Computed values

[r2SCAN+rVV10] HfO2 in the tetragonal P42/nmc phase with 12.5% tellurium substitution on the cation sublattice, fully relaxed Hf28Te4O64 supercell, one special quasi-random structure (remark: the tetragonal cell is distorted, and is tetragonal only on average): mean atomic charge of Te from Bader analysis = 2.48 e, mean atomic charge of Hf from Bader analysis = 2.73 e, mean atomic charge of O from Bader analysis = -1.35 e
[r2SCAN+rVV10] tetragonal (P42/nmc) ZrO2 with Te on 3.12% of the cation sites, stress-free, one quasi-random Zr31TeO64 cell: mean atomic charge of Te from Bader analysis = 2.51 e, mean atomic charge of Zr from Bader analysis = 2.70 e, mean atomic charge of O from Bader analysis = -1.35 e
[r2SCAN+rVV10] HfO2:Te (6.25 cat%) in the monoclinic P21/c phase, fully relaxed Hf30Te2O64 supercell, one special quasi-random structure: mean atomic charge of Te from Bader analysis = 2.49 e, mean atomic charge of Hf from Bader analysis = 2.72 e, mean atomic charge of O from Bader analysis = -1.36 e
[r2SCAN+rVV10] Hf0.5Zr0.5O2 in the tetragonal P42/nmc phase with 3.12% tellurium substitution on the cation sublattice, fully relaxed Zr16Hf15TeO64 supercell, one special quasi-random structure: mean atomic charge of Te from Bader analysis = 2.51 e, mean atomic charge of Hf from Bader analysis = 2.74 e, mean atomic charge of Zr from Bader analysis = 2.70 e, mean atomic charge of O from Bader analysis = -1.35 e